Computed values

SiO₂(101) (α-cristobalite, 4.9 single silanols/nm²), band of the rock of CH3 bonded to N (the 2nd highest in wavenumber of 3 such; 3 modes per cell) at the reacting site after the step O-H* + HfCp(NMe2)3 → O-Hf(NMe2)3* + CpH, 1.6 nm² cell | r2SCAN+rVV10 (remark: such values missed their lab check in r2SCAN+rVV10; the product may have lower forms) | min. harmonic freq. in the band 1150 cm⁻¹ | ω_harm (highest mode of the band) 1159 cm⁻¹